Calculated properties

Compound & Symmetry & Case & Functional & Remark & Result \\
\hline
TaMo$_{8}$ & I4/mmm & under 1.5 GPa & EAM (force field) & - & volume 15.7 Å³ per atom \\
BaOsF$_{6}$ & R-3m & - & PBEsol+SOC & - & largest spin moment on one atom 1.144 μB; largest orbital moment on one atom, in size 0.458 μB \\
C7H6N2 & P21 & at 1 GPa & SCAN+rVV10 & doubtful & hole mass (harmonic mean over directions) 5.170 m_e \\
Mg2GdAg & I4/mmm & at 1.5 GPa & DFT-HSE06 & - & density of states within about 0.4 eV of the Fermi level 0.391 states/eV per atom; largest spin moment on one atom 7.399 μB \\
La$_{4}$BiSe$_{2}$S & Fmmm & - & vdW-DF2 & - & density of states within about 0.4 eV of the Fermi level 0.656 states/eV per atom \\
EuHg & Pm-3m & - & PET-OMat-S (machine-learned potential) & - & bulk modulus 35 GPa \\
C6H6N4O2 & P-1 & +2% biaxial strain in the (100) plane, other dimensions held & rVV10 & doubtful & electron effective mass 2.49 electron masses \\
Ti$_{7}$Ni & Im-3m & - & DFT-PBEsol & - & formation energy 0.01 eV per atom \\
K$_{5}$AgO$_{2}$Se & P4/mmm & +2% [001] uniaxial strain & DFT (LDA) & - & computed band gap 1.41 eV \\
HfVMo$_{2}$N$_{2}$ & Amm2 & - & HISS & - & density of states within about 0.2 eV of the Fermi level 0.506 states/eV per atom \\
GaAlBSb$_{3}$ & Cm & ordered P1 structure with 57% unlike-atom pairs & r2SCAN+D3(BJ)-ATM+SOC & doubtful: it includes the strain energy of another functional's geometry & formation energy 0.08 eV per atom \\
TiPtSi & P6$_{3}$mc & - & optPBE-vdW & - & volume 15.7 Å³ per atom \\
Ta3Ti5 & R32 & on the lattice of Ta3W5 & DFT-r2SCAN & - & reflectance at 589 nm 61.31 %; refractive index at 589 nm 2.926; extinction coefficient at 589 nm 3.852; refractive index at 193 nm 1.145; extinction coefficient at 193 nm 2.671 \\
ReMoPAs3 & Cm & - & DFT-r2SCAN & - & density of states within about 0.2 eV of the Fermi level 0.435 states/eV per atom \\
C$_{3}$Se$_{8}$ & P-1 & - & HSE06+D3 & - & electron effective mass 1.95 electron masses \\
GeSb$_{2}$S$_{2}$Te$_{2}$ & Imm2 & - & r2SCAN+SOC & doubtful: it includes the strain energy of another functional's geometry & formation energy -0.07 eV per atom \\
La$_{8}$P$_{3}$NS$_{3}$ & R-3m & biaxially strained by +2% in the (10-10) plane & DFT-r2SCAN & - & density of states within about 0.4 eV of the Fermi level 0.607 states/eV per atom; energy relative to the unstrained cell 8.017 meV/atom; mean in-plane stress, positive in tension 2.357 GPa \\
cubic Laves phase UAl$_{2}$ & - & +2.4% [001] uniaxial strain & DFT-PBEsol & - & volume 18.7 Å³ per atom \\
Li2HgSnS2Te2 & Fmm2 & - & PBEsol+D3(BJ) & doubtful: the gap is so narrow that the bands may be inverted & electron effective mass 0.20 electron masses \\
SrMnSb$_{2}$ & P4/nmm & (001)-plane biaxial strain: +1.5%, cell clamped out of plane & DFT-r2SCAN & - & mean distance to the nearest neighbour 3.044 Å; shortest distance from Sr to its first shell of neighbours 3.461 Å; longest distance from Sr to its first shell of neighbours 3.913 Å \\
ScMnCl5 & C2/c & - & PBEsol+DMFT & - & largest lasting moment of a d shell in the paramagnet 4.828 μB; largest instantaneous moment of a d shell 4.846 μB \\
C2H5F6N2Sb & P21/c & - & r2SCAN+D4 & - & electron effective mass 1.21 electron masses \\
Ag$_{2}$CuAu$_{9}$ & C2/m & biaxially strained by -0.75% in the (100) plane & DFT-r2SCAN & - & longest distance from Ag to its first shell of neighbours 2.921 Å; strain normal to the (100) plane 0.875 % \\
AuCuHgSnTe4 & No. 82 & - & SevenNet-0 (machine-learned potential) & - & elastic constant C44 11.08 GPa; Poisson's ratio (Hill average) 0.405; longitudinal speed of sound in a polycrystal 2.761 km/s; transverse speed of sound in a polycrystal 1.104 km/s; elastic Debye temperature 116.3 K \\
MnCo2Ni9 & P4/mmm & at 4 GPa & DFT-PBEsol & doubtful & density of states within about 0.4 eV of the Fermi level 1.245 states/eV per atom \\
PbNi$_{2}$F$_{6}$ & P-31m & - & MS-PBEl & doubtful: it includes the strain energy of another functional's geometry & formation energy -1.99 eV per atom \\
alpha-Hg2MoO4 & C2/c & - & DFT-PBEsol & - & formation energy -1.31 eV per atom \\
Co$_{2}$Pd$_{2}$Ni$_{3}$ & Cm & - & BEEF-vdW & - & magnetic moment 0.89 μB per atom \\
C17H22B10 & P-1 & at 0.5 GPa & rVV10 & doubtful & hole mass (harmonic mean over directions) 3.861 m_e \\
MgV2O5 & Cmcm & +2.4% uniaxial strain along [001] & PET-OMat-S (machine-learned potential) & - & volume 13.4 Å³ per atom \\
Zr$_{4}$SnC$_{2}$Sb & P-6m2 & under 6 GPa & MS-B86bl & - & computed band gap 0.00 eV \\
ordered NiGe$_{0.5}$Si$_{0.5}$ & Pmc2$_{1}$ & - & PET-OMat-S (machine-learned potential) & - & volume 12.9 Å³ per atom \\